{"formula": "SrGe4O9", "sg": "No. 150", "xc": "HSE06", "calculated min. direct gap [eV]": 5.21}
{"formula": "potassium aluminum molybdenum oxide KAlMo2O8", "sg": "No. 164", "xc": "HSE06", "calculated min. direct gap [eV]": 5.60, "bandgap calculated with spin–orbit coupling (SOC) [eV]": 5.59, "crystal density [g/cm³]": 3.32, "formation energy ΔE_cp relative to the most competing phases [meV atom⁻¹]": -22, "observed": "density = 3.4 g/cm³ (X-ray density)"}